Calculated properties

Crystal & Case & Theory & Remark & Interstitial segregation energy from bulk TiSi2 at the lowest-energy segregation site (negative if exothermic) [eV] \\
\hline
interstitial O at the coincidence interface of C54 TiSi2(001) with Ti-terminated TiN(111) & one solute atom per 1.38 nm², matched at 7:19 surface cells, rotated by 4.2°, TiN strained by -3.1% and -3.6%, with a the shortest axis and c the longest & DFT (r2SCAN) & not checked against measurements; an idealized interface, with no sites tried inside the TiN; may not be fully relaxed; the host has moments that may be an artifact; the interface was relaxed in a higher electronic state & -2.77 \\